First-principles data

crystal	space group	case	method	remark	result
LaSe2	Immm	(010) biaxial strain, ε = +1.5%	optB88-vdW	-	calculated minimum direct energy gap 1.021 eV
Mo3S4SeTe	Cm	under 4 GPa pressure	rVV10	without LO-TO splitting	highest optical phonon frequency at Γ 423 cm-1
AlInMgTe4	I-4	-	PBEsol	without LO-TO splitting	highest optical phonon frequency at Γ 312 cm-1
Mg3Zn4S5Se2	R3m	-	LMBJ	-	orientationally averaged effective hole mass (harmonic average) 0.901 m₀
CuNa2CsS2	I4/mmm	-	PBEsol	-	calculated E_g 1.99 eV
Ca2ScO3	Immm	-	LDA	-	ΔE_f -3.48 eV atom⁻¹
GaAl2P2As	I-4m2	-	HSE06	-	calculated minimum direct energy gap 2.505 eV
ZnTi5	P4/mmm	-	PBEsol	-	C33 144.9 GPa; C44 69.55 GPa; direction-averaged Drude plasma frequency 4.026 eV; free-carrier plasma energy in the ab plane 4.234 eV; ω_p ∥ c 3.574 eV; ρ_0λ averaged over transport directions 8.792 10⁻¹⁶ Ω m²
Ca2Zn3Se3TeS	Cm	-	PBEsol	-	calculated E_g 1.13 eV
AgSrSi3	I4mm	(110) biaxial strain, ε = -1.2%	r2SCAN	without LO-TO splitting	highest optical phonon frequency at Γ 362 cm-1
Cu2Nb2Sr	I4/mmm	-	LDA	-	DOS within ~0.2 eV of E_F 1.000 states/eV per atom
VCrO2	R-3m	-	PBEsol	not the ground state	minimum optical phonon frequency ω_min at the Γ point (imaginary modes negative) 137.3 cm-1
AlPSe4	I-4	-	r2SCAN+rVV10	doubtful	orientationally averaged effective hole mass (harmonic average) 0.745 m₀
TiTaSi4	C2/m	in the ZrTiSi4 lattice	HISS	-	calculated E_g 0.00 eV
tetragonal PbO	-	(110)-plane biaxial strain: +3%, cell clamped out of plane	LDA	without LO-TO splitting	highest optical phonon frequency at Γ 416 cm-1
2H delafossite AlAgO2	-	-	r2SCAN+D4	-	relative energy E_rel (reference: R-3m structure) 0.27 meV/atom